Simulation summary

formula & space group & case & functional & remark & result \\
\hline
HfZrO4 (hafnium zirconate) & Pc & W_Hf–Sc_Hf pair, polar orthorhombic phase, Hf and Zr in alternate (001) planes, charge +1, atom: W with 7 O at 1.81 to 2.21 Å, part of the defect & r²SCAN ΔSCF & such values missed their lab check, which had only other elements & W 4f XPS chemical shift vs. W on the Hf site (q = +2) -0.18 eV; W 4f initial-state CLS vs. W_Hf (q = +2) -0.21 eV; core-hole screening contribution to the W 4f binding-energy shift with respect to substitutional W_Hf with charge +2 0.03 eV \\
monoclinic HfO2(010) between W(110) electrodes with 5.6 more O per nm² & - & W atom (bonded to 10 W at 2.57 to 3.20 Å and 2 Hf at 3.22 to 3.56 Å; 2.0 Å from the defect's centre; in the electrode's outer plane) at an O vacancy (1.9 Å into the monoclinic HfO2(010) from the electrode's outer plane) in a stack & r²SCAN ΔSCF & atoms' shifts narrowly missed their lab check; one small model of the interface & W 4f CLS vs. the same atom with the defect absent -0.47 eV \\